Simulation summary

compound; symmetry; functional; formation enthalpy [eV atom⁻¹]
CdMg6Se3Te4; No. 160; LDA; -0.88
thallium tetrafluoroaluminate (TlAlF4); No. 123; LDA; -3.27